Rh8Cu (space group I4/mmm), sheared by +3% between the [001] and [100] axes by r²SCAN -> average distance from each atom to its closest neighbor 2.648 Å, min. Cu–1NN distance 2.657 Å, d_max from Cu to its first coordination shell 2.724 Å
In4AlGa5As8Bi2 (space group C2), sheared by +0.75% between the [010] and [100] axes by r²SCAN -> average distance from each atom to its closest neighbor 2.544 Å, min. As–1NN distance 2.489 Å, d_max from As to its first coordination shell 2.642 Å
Ir3Si (space group I4/mcm), +4.5% biaxial strain in the (001) plane, other dimensions held by r²SCAN -> average distance from each atom to its closest neighbor 2.516 Å, min. Si–1NN distance 2.439 Å, d_max from Si to its first coordination shell 2.745 Å
orthorhombic bismuth triselenide, sheared by +2.25% between the [010] and [001] axes by r²SCAN -> average distance from each atom to its closest neighbor 2.766 Å, min. Se–1NN distance 2.714 Å, d_max from Se to its first coordination shell 3.256 Å
TiIrCo4 (space group F-43m), +2.4% uniaxial deformation along [001], cell otherwise fixed by GGA-PBEsol -> average distance from each atom to its closest neighbor 2.449 Å, min. Ti–1NN distance 2.722 Å, d_max from Ti to its first coordination shell 2.860 Å
TaW2SiGe (space group Pmc21), constrained to the TaNb2SiGe lattice by r²SCAN -> average distance from each atom to its closest neighbor 2.557 Å, average distance from the W site to its 6 nearest neighbors 2.663 Å
famatinite-type Cu3AsSe4, +1.5% equibiaxial strain in (110), other strain components zero by r²SCAN -> average distance from each atom to its closest neighbor 2.416 Å, min. Se–1NN distance 2.403 Å, d_max from Se to its first coordination shell 2.485 Å
HfZr3S3Se5 (space group Cm), sheared by +3% between the [010] and [100] axes by HSE06+D3 -> average distance from each atom to its closest neighbor 2.596 Å, min. S–1NN distance 2.536 Å, d_max from S to its first coordination shell 2.571 Å